Calculated properties

| crystal | system | theory | remark | result |
|---|---|---|---|---|
| amorphous In-Ga oxide (In:Ga = 2:1) | In atom (neighbours O at 2.11, 2.13, 2.13 and 2.19 Å; nearest metal In at 3.25 Å; 2.06 Å from the defect) with the most spin in its sphere at an O vacancy (charge +1; the missing O was bonded to 4 In; nearest metals In at 2.1 Å, In at 2.1 Å, In at 2.4 Å, In at 2.4 Å and Ga at 3.8 Å) | DFT (r2SCAN) | not checked against measurements; a learned potential made the glass; it may ionize in a larger cell; this method's Ga and In couplings were 30 to 70% too small in two measured radicals; the isotropic part lacks core polarization | isotropic hyperfine constant A$_{iso}$ of ¹¹⁵In 1773 MHz; A$_{min}$(¹¹⁵In) (hyperfine principal value of smallest magnitude) 1723 MHz; ¹¹⁵In hyperfine interaction along the principal axis of second-strongest coupling 1727 MHz; largest-magnitude eigenvalue of the In-115 hyperfine matrix 1867 MHz |
| amorphous Si3N4 with 4.3 NH2 and 4.3 NH per nm² | reaction N-H* + HfI4 → N-HfI3* + HI at a full inhibitor layer of butanal (bound by butanal → C4H8O*; 0.9 per nm²), 1.16 nm² cell, gas at 10 Pa | transition-state theory on rev-vdW-DF2//r2SCAN+rVV10 | not checked against measurements; its edge-sharing tetrahedra may be unusually reactive; one patch of a glass that a learned potential made; other bonds change too; the slab has a lower form; with estimated vibrations | log10 of the net rate per site in s⁻¹ at 150 °C, ignoring competing reactions 4.0; log10 of the net rate per site in s⁻¹ at 250 °C, ignoring competing reactions 3.9; log10 of the net rate per site in s⁻¹ at 350 °C, ignoring competing reactions 3.9 |
| complex between the products TaF$_4$I and HF of the gas-phase TaF$_5$ + HI protolysis | spin singlet | ωB97X-D3(BJ) | - | r(H–F) for the bond made in the reaction 0.95 Å; MBO of the H–F bond that forms in the reaction 0.86 |
| In+Ta co-substituted Hf$_{0.5}$Zr$_{0.5}$O$_2$ with the tetragonal P42/nmc structure (cation-site fractions: 3.12% In, 3.12% Ta) | stress-free, Hf$_{15}$Zr$_{15}$InTaO$_{64}$ SQS supercell, one configuration | DFT (LDA) | not checked against measurements; the cell is held, and may deform if free | average ion-clamped dielectric constant ε$_∞$ 5.41 |
| bare TiN(100) | reaction hexyne → C6H9* + H* (by C-H scission, on the surface's metal atoms; hexyne = 3-hexyne), 1.16 nm² cell, gas at 10 Pa | transition-state theory on rev-vdW-DF2//r2SCAN+rVV10 | this method missed its lab check on sticking probabilities | Arrhenius parameter E$_a$ for the rate constant from the adsorbed state at 250 °C 1.07 eV; log10 of the rate constant from the adsorbed state in s⁻¹ at 250 °C 3.3; log10 of the rate constant of the reverse reaction in s⁻¹ at 250 °C 4.5; log10 of the reaction probability at 250 °C -7.8 |
| layered hexagonal (held flat) AlN with Lu on 4.17% of the cation sites | stress-free, one quasi-random Al46Lu2N48 cell | HSE06 on r2SCAN+rVV10 geometries | not checked against measurements | valence band offset relative to the wurtzite phase (anion-aligned) 1.25 eV; conduction band minimum relative to that of the wurtzite phase, anion-aligned 0.28 eV |
| α-cristobalite SiO2(101) with 4.9 single silanols per nm² | O atom (in C6H18HfN3OZn; bonded to Hf and Zn; accepting an H bond from O) of the adsorbed product of the step Zn-O-H* + Hf(NMe2)4 → Zn-O-Hf(NMe2)3* + HNMe2 (earlier: ZnMe2 binds at O-H and loses Me as CH4, then H2O replaces the grafted group's Me with OH, releasing CH4), coverage 0.61 per nm² | PBEsol ΔSCF on r2SCAN+rVV10 geometries | not checked against measurements; the product may have lower forms | O 1s chemical shift referenced to the oxygen atom bonded to 2 H in the free H$_2$O molecule -4.23 eV |
| reaction CH$_3$C(C)C(C)CH$_2$* + O* → CH$_3$C(C)C(C)CH* + OH* on the Ru(10$\bar{1}$1) surface | - | harmonic transition-state theory on optB88-vdW//rev-vdW-DF2 | the same calculation in rev-vdW-DF2 missed its lab check on barriers | log10(k$_f$/s⁻¹) at 200 °C, per site at unit coverages -5.6; log10(k$_f$/s⁻¹) at 300 °C, per site at unit coverages -2.3; log10(k$_f$/s⁻¹) at 400 °C, per site at unit coverages 0.0; log10 of the reverse rate coefficient in s⁻¹ per surface site at 300 °C, for unit coverages of the reacting species 3.0 |
| clean molybdenum (110) surface | MoO2Cl2 adsorbed on a full inhibitor layer of diethyl sulfide (bound by Et2S → C2H5S* + C2H5*; 2.6 per nm²), less one molecule per cell,, 1.54 nm² of surface per supercell | transition-state theory on r2SCAN+rVV10 | not checked against measurements; the reference layer relaxed to a lower form; with estimated vibrations | E$_a$(molecular desorption, 400 °C) in the Arrhenius rate law 4.34 eV; log10 of the pre-exponential for desorption of the adsorbed molecule without reaction, in s⁻¹, at 400 °C 18.2; log10(k$_{des}$/s⁻¹) for molecular desorption at 250 °C -23.6; log10(k$_{des}$/s⁻¹) for molecular desorption at 400 °C -14.3; log10(k$_{des}$/s⁻¹) for molecular desorption at 550 °C -8.4 |
| GaAs (F-43m) at a substitutional Bi doping level of 3.4×10²⁰ cm⁻³ (As-site dopant fraction x = 1.56%) | without spin-orbit coupling, periodic arrangement of neutral dopant atoms, undoped bulk r2SCAN cell dimensions | DFT (r2SCAN) | the same calculation in HSE06 missed its lab check | computed E$_g$(doped) − E$_g$(undoped), taken between host-like band edges -0.039 eV |
| (0001) LaF$_3$ surface | reaction La* + 3 F* + HBr(g) → La vacancy + LaF2Br(g) + HF(g) at a top La atom (originally bonded to 9 F), periodic surface cell, 1.33 nm² in area | r2SCAN+rVV10 | this method missed its lab check on which materials etch | overall ΔE per removed atom 6.22 eV |
| SiCl$_2$I$_2$* → SiCl$_2$I* + I* on the Si-terminated Mo$_3$Si(110) surface | - | RPBE//rev-vdW-DF2 | not checked against measurements | reaction energy for separately adsorbed reactants and products -0.56 eV |